[DFT-LDA] Ga3AlN2P2 (R3m), (11-20) surface, 7.0 Å film: electron affinity = 4.57 eV
[DFT (PBEsol)] rhombohedral GeSi3C (R-3m), (11-20)-oriented surface, film thickness 7.2 Å: density of states within about 0.2 eV of the Fermi level = 0.275 states/eV per atom
[DFT-LDA] TiCu2Ga (Fm-3m) (remark: doubtful: it includes the strain energy of another functional's geometry): formation energy = -0.28 eV/atom
[HSE03+SOC] hexagonal Zn3S2Te (P6_3mc), (10-10)-oriented surface, film thickness 6.8 Å: calculated smallest direct gap = 1.327 eV
[r2SCAN+D3(BJ)] trigonal SbSe2 (P-3m1), free-standing 2D crystal, 5-layer slab: cleavage energy = 0.37 J/m2
[DFT (r2SCAN)] monoclinic Al3Ga3NAs5 (Pm), neutral N_{Ga} defect (site 1 of 3), supercell of 24 atoms: mean outward shift of the defect site's first shell of neighbours = -0.243 Å, largest shift of a host atom = 0.299 Å
[hybrid DFT (HSE06)] orthorhombic TaSr2RbO5 (Immm): calculated smallest direct gap = 5.048 eV
[hybrid DFT (HSE06)] Ta3Pd2 (I4/mmm), neutral Ta vacancy (next to 2 Pd and 12 Ta), 25-atom cell: density of states within about 0.4 eV of the Fermi level = 0.566 states/eV per atom
[r2SCAN-L] w-boron nitride (P6_3mc), Se_{B} defect, 1/24 substitution: net spin moment of the cell = 1 μB, largest spin moment on one atom = 0.333 μB
[DFT (PBEsol)] tetragonal FeYGe (I4/mmm), (1 0 0)-oriented surface, film thickness 6.0 Å: work function = 3.63 eV
[DFT (PBEsol)] Ti8Si (I4/mmm), (100) surface, 4.3 Å film: surface energy = 2.15 J/m2
[DFT (r2SCAN)] Sr3Ta2O8 (R-3m), neutral Sr vacancy (4-fold site), 52-atom cell: net spin moment of the cell = 2 μB
[DFT-LDA] tetragonal Zn3Au2Rh (P4/mmm), (1 1 0)-oriented surface, film thickness 4.3 Å: calculated band gap = 0.00 eV
[PBEsol+DMFT] tetragonal Pd4Ti3Sb4 (I-42m): calculated band gap = 0.53 eV
[hybrid DFT (HSE06)] orthorhombic Sn2PdLa (Cmcm), (1 0 0)-oriented surface, film thickness 6.7 Å: calculated band gap = 0.00 eV
[DFT (PBEsol)] In3SnBi (C2/m), Cd substituting for In (next to 3 Bi, 6 In and 3 Sn), 1 in 18 (remark: doubtful: the cells may differ in a second way, such as a distortion that only some of them made, so their differences needn't come from the stated change): mean distance from the doped site to its 12 nearest neighbours = 3.337 Å